Calculated properties

[r2SCAN meta-GGA] TlInS2 (R-3m): gap slope with pressure = -48.5 meV/GPa, calculated gap slope with log volume = 2.62 eV, calculated least direct gap slope with log volume = -2.08 eV, hydrostatic bulk modulus = 54.1 GPa
[r2SCAN meta-GGA] HfNb₂As (Cmcm): quadrupole coupling size (Nb) = 43.0 MHz, highest NQR line (Nb) = 7.03 MHz, field gradient Vzz (As) = 3.30 ×10²¹ V/m², field gradient's asymmetry (As) = 0.13, quadrupole coupling size (As) = 24.8 MHz, highest NQR line (As) = 12.5 MHz
[r2SCAN meta-GGA] RbAgHfF₆ (P3̄1c): field gradient Vzz (Rb) = 0.21 ×10²¹ V/m², field gradient's asymmetry (Rb) = 0.00, quadrupole coupling size (Rb) = 0.665 MHz, highest NQR line (Rb) = 0.332 MHz, field gradient Vzz (Ag) = 3.64 ×10²¹ V/m², field gradient's asymmetry (Ag) = 0.00
[r2SCAN meta-GGA] K₃PdF₆ (P2₁/c): gap slope with pressure = -23.2 meV/GPa, calculated gap slope with log volume = 0.88 eV, calculated least direct gap slope with log volume = 0.87 eV, log moment slope with log volume = -0.01, hydrostatic bulk modulus = 37.9 GPa
[r2SCAN meta-GGA] CaHg₂CdF₈ (I4̄m2): electron mass (in the ab plane) = 0.46 m_e, electron mass (along c) = 0.47 m_e
[r²SCAN+rVV10] LiBa₂Ag₃Sb₄ (P4̄m2): absorption of a small sphere in water (400 to 700 nm) = 13 μm²/μm³, absorption of a small sphere in water (700 to 1350 nm) = 12 μm²/μm³
[r2SCAN meta-GGA] K₃Ca₂PdO₆ (C2/m): magnetisation = 0.066 T, spin polarisation at Fermi level = -100 %
[r²SCAN+rVV10 shifted to the HSE06 gap] SrAg₂SnSe₂S₂ (C2): calculated onset above band gap = 1.24 eV, onset of direct absorption at 10 per μm = 2.71 eV, direct absorption at 589 nm = 1.0 per μm, efficiency of an ideal solar cell 0.5 μm thick by direct absorption = 7.8 %